Calculated properties

- α-cristobalite SiO2(101) with 4.9 single silanols per nm², band of the O-H stretch of weakly hydrogen-bonded OH bonded to Si (one mode per cell) at the reacting site after the step O-SiMe3* + GaMe3 → O-GaMe2* + SiMe4 (earlier: SiMe3(NMe2) binds at O-H and loses NMe2 as HNMe2), 1.6 nm² cell: r2SCAN+rVV10 (remark: the product may have lower forms) bond length averaged over the stretching bonds 0.971 Å, k_∥ (Cartesian, interatomic, along the bond) 45.9 eV/Å², H-bond contact distance between H and O 2.24 Å